Computed values

Zr3PO (R3), R3 order with 62% unlike pairs; SevenNet-l3i5 (machine-learned potential); formation energy -1.50 eV/atom
LaPtAuGa2 (P4/nmm); PET-MAD-S 1.6 (machine-learned potential); formation energy -0.94 eV/atom
CaMn3SiGe3O12 (R-3); DFT-PBEsol (remark: not the ground state); formation energy -1.84 eV/atom
Ti2Fe2RhNiAl2 (P-4m2); DFT-r2SCAN (remark: doubtful: it includes the strain energy of another functional's geometry); formation energy -0.57 eV/atom
Y2Pt4ZnPb3 (P-4m2); DFT-r2SCAN; formation energy -0.55 eV/atom
IrCo3Ag (R3m); MACE-MPA-0 (machine-learned potential); formation energy 0.22 eV/atom
Ba2Au5Sb2P (P-4m2); DFT-PBEsol; formation energy -0.48 eV/atom
Mg4Hf4Cu3AgZn4 (P-43m); PET-MAD-S 1.6 (machine-learned potential); formation energy -0.16 eV/atom